DFT results

Within PBEsol, MnCoFe2Pt4Pd2Ni2 in Pm, No. 6 is found to have a mean bond length at the Fe site for 12-fold coordination of 2.625 Å and a mean bond length at the Pt site for 12-fold coordination of 2.671 Å. Within PBEsol, MnFeAu4Ag12 intermetallic in P-1, No. 2 is found to have a mean bond length at the Fe site for 12-fold coordination of 2.819 Å. Within PBEsol, FeRuCoNi intermetallic in Fmmm, No. 69 is found to have a mean bond length at the Fe site for 12-fold coordination of 2.510 Å. Within PBEsol, Mn2FeSn intermetallic in Cmcm, No. 63 is found to have a mean bond length at the Fe site for 12-fold coordination of 2.634 Å. Within r2SCAN, FeRuCo6Ni6 in Amm2 is found to have a mean bond length at the Fe site for 12-fold coordination of 2.557 Å.